DFT results

Calculations on the (110) surface of B19 WIr (space group Pmma) (10.5 Å film) with PET-MAD-S 1.6 (machine-learned potential) yield an E_surf of 3.43 J m⁻².
Calculations on the (100) surface of SrScSb (space group P4/nmm) (4.5 Å film) with HSE06 hybrid DFT (remark: doubtful: it includes the strain energy of another functional's geometry) yield an E_surf of 0.76 J m⁻².
With rev-vdW-DF2, we obtain for a (11-20)-oriented surface of In5Te2SeS2 (space group R-3m, no. 166) (8.3 Å thick film) (remark: doubtful: it includes the strain energy of another functional's geometry) an E_surf of 0.35 J m⁻².
Calculations on a (101)-oriented surface of Ti5GeSb2 (space group I4/mcm, no. 140) (6.9 Å thick film) with BEEF-vdW (remark: doubtful: it includes the strain energy of another functional's geometry) yield an E_surf of 1.54 J m⁻².